Computed values

Calculations on the v_{As}^{0} defect in SrBiAsO5 (space group P-1) (32-atom supercell, referenced to the pure elements) with r2SCAN+D3(BJ) (remark: doubtful: it includes the strain energy of another functional's geometry) yield a defect formation enthalpy ΔHf of 8.4 eV. Calculations on a neutral As vacancy (next to 4 Al) in InAl5As6 (space group C2) (48-atom cell, from the pure elements) with LDA (remark: doubtful: it includes the strain energy of another functional's geometry) yield a defect formation enthalpy ΔHf of 4.2 eV. With AM05, we obtain for the Mo_{Ti}^{0} defect (10-fold site) in Ti3WMo2B4 (space group Amm2) (30-atom supercell, referenced to the pure elements) (remark: doubtful: it includes the strain energy of another functional's geometry) a defect formation enthalpy ΔHf of 0.1 eV. With GGA-PBEsol, we obtain for the v_{As}^{0} defect in NaSeAsS (space group Cc) (32-atom supercell, referenced to the pure elements) (remark: doubtful) a defect formation enthalpy ΔHf of 1.6 eV. Calculations on the v_{F}^{0} defect in Tl2TiFCl4 (space group P4/mmm) (32-atom supercell, referenced to the pure elements) with SevenNet-0 (machine-learned potential) yield a defect formation enthalpy ΔHf of 5.3 eV. Calculations on the v_{O}^{0} defect in K2NiPbN6O12 (space group Fm-3) (44-atom supercell, referenced to the pure elements) with r2SCAN+rVV10 yield a defect formation enthalpy ΔHf of 2.5 eV. With HSE06, we obtain for a neutral Te vacancy (site 5 of 6) in Cd7STe6 (space group R3m) (42-atom cell, from the pure elements) (remark: doubtful: it includes the strain energy of another functional's geometry) a defect formation enthalpy ΔHf of 2.8 eV. With MS-PBEl, we obtain for the Ag_{Ga}^{0} defect (site 2 of 3) in Mg2AgGa8 (space group P4/mmm) (33-atom supercell, referenced to the pure elements) (remark: doubtful: it includes the strain energy of another functional's geometry) a defect formation enthalpy ΔHf of -0.2 eV. Calculations on a neutral C interstitial in Nb2MoSi2 (space group P4/mbm) (30-atom cell, from the pure elements) with LDA (remark: doubtful: it includes the strain energy of another functional's geometry) yield a defect formation enthalpy ΔHf of 0.4 eV. With GGA-PBEsol, we obtain for the v_{Au}^{0} defect in BaPd2Au4 (space group I4/mmm) (28-atom supercell, referenced to the pure elements) a defect formation enthalpy ΔHf of 0.9 eV. Calculations on the Ir_{i}^{0} defect in La7Ir3 (space group P6_3mc) (in the iridium-rich limit, using a cell of 40 atoms) with r²SCAN yield a defect formation enthalpy ΔHf of -0.7 eV. With r2SCAN+rVV10, we obtain for a neutral Ba vacancy (site 2 of 2) in Ba3ScFe2O9 (space group P-3m1) (30-atom cell, from the pure elements) a defect formation enthalpy ΔHf of 9.4 eV. With GGA-PBEsol, we obtain for the v_{Ti}^{0} defect (site 1 of 2) in Ti4GaC2S (space group P-6m2) (32-atom supercell, referenced to the pure elements) a defect formation enthalpy ΔHf of 5.2 eV. Calculations on a neutral vanadium-on-Nb antisite defect in NbV2Ga2 (space group P4/mbm) (30-atom supercell, referenced to the pure elements) with r²SCAN yield a defect formation enthalpy ΔHf of 0.4 eV. With GGA-PBEsol, we obtain for the v_{As}^{0} defect (site 3 of 5) in Ga8P3As5 (space group R3m) (48-atom supercell, referenced to the pure elements) a defect formation enthalpy ΔHf of 3.1 eV. Calculations on the v_{Sr}^{0} defect in Sr2Zn7In (space group P-4m2) (30-atom supercell, referenced to the pure elements) with GGA-PBEsol yield a defect formation enthalpy ΔHf of 3.2 eV. With SevenNet-0 (machine-learned potential), we obtain for a neutral La vacancy in La2RuZn3 (space group R-3m) (24-atom cell, from the pure elements) (remark: doubtful: it relaxed to a cell whose proportions differ from the given one's by over 8%) a defect formation enthalpy ΔHf of 0.7 eV. With LDA, we obtain for a neutral S vacancy (4-fold site) in V4PS8 (space group F-43m) (26-atom cell, from the pure elements) (remark: doubtful: it includes the strain energy of another functional's geometry) a defect formation enthalpy ΔHf of 2.2 eV. Calculations on the v_{S}^{0} defect (site 2 of 3) in Zn6S5Se (space group C222) (24-atom supercell, referenced to the pure elements) with HSE06 yield a defect formation enthalpy ΔHf of 3.9 eV. Calculations on the v_{C}^{0} defect in Sc2Mn2CSi2 (space group I4/mmm) (35-atom supercell, referenced to the pure elements) with HSE06 (remark: doubtful: it includes the strain energy of another functional's geometry) yield a defect formation enthalpy ΔHf of -5.1 eV. Calculations on the v_{S}^{0} defect (site 6 of 7) in a sheet of Nb2Mo3S7Se3 (30-atom supercell, referenced to the pure elements) with PET-OMAD-S (machine-learned potential) yield a defect formation enthalpy ΔHf of 2.9 eV. With r²SCAN, we obtain for a neutral Ba vacancy in BaSnO3 (space group R-3) (40-atom cell, from the pure elements) a defect formation enthalpy ΔHf of 8.4 eV. With PET-OMat-S (machine-learned potential), we obtain for a neutral N interstitial in Ta2Nb4CN5 (space group P-6m2) (48-atom cell, from the pure elements) a defect formation enthalpy ΔHf of 2.9 eV. Calculations on the Sr_{Zn}^{0} defect in SrIrZnO5 (space group C2/c) (32-atom supercell, referenced to the pure elements) with MS1 (remark: doubtful: it includes the strain energy of another functional's geometry) yield a defect formation enthalpy ΔHf of -0.9 eV.